DFT results

## alpha-Bi2O3 in P21/c
r2SCAN+D4 results
shear modulus of elasticity: 32 GPa
modulus of elasticity in tension: 83 GPa
experimental value: Bi2O3 (β (tetragonal)): Young's modulus = 90 GPa (490 nm film on fused quartz, (021) oriented, nanoindentation)

## Na2PdPtIn in Imm2, #44
r2SCAN+rVV10 results
shear modulus of elasticity: 22 GPa
modulus of elasticity in tension: 59 GPa

## Ca2BiTaO6 in R3
DFT-r2SCAN results
shear modulus of elasticity: 51 GPa
modulus of elasticity in tension: 134 GPa

## GaSnTaO6 in P42nm
DFT (LDA) results
shear modulus of elasticity: 105 GPa
modulus of elasticity in tension: 272 GPa

## Co3Al2O6 in C2/m, #12
r2SCAN+U results
shear modulus of elasticity: 93 GPa
modulus of elasticity in tension: 235 GPa

## Ni2BeGe in Fm-3m, #225
DFT-r2SCAN results
shear modulus of elasticity: 50 GPa
modulus of elasticity in tension: 138 GPa

## CoAlO2(OH)2 in Pm, #6
r2SCAN+rVV10 results
shear modulus of elasticity: 68 GPa
modulus of elasticity in tension: 177 GPa

## Cu8Pt3IrTe7I8 in Cm, #8
DFT-r2SCAN results
shear modulus of elasticity: 10 GPa
modulus of elasticity in tension: 27 GPa

## Re7CN2 in P-3m1, #164
DFT-r2SCAN results
shear modulus of elasticity: 236 GPa
modulus of elasticity in tension: 596 GPa

## Mn2CrSbO6 in R32, #155
r2SCAN+U results
shear modulus of elasticity: 66 GPa
modulus of elasticity in tension: 176 GPa

## Cs3VS4 in Pnma, #62
DFT-r2SCAN results
shear modulus of elasticity: 6 GPa
modulus of elasticity in tension: 16 GPa

## ZnGa2SnN4 in Pc, #7
r2SCAN+rVV10 results
shear modulus of elasticity: 90 GPa
modulus of elasticity in tension: 230 GPa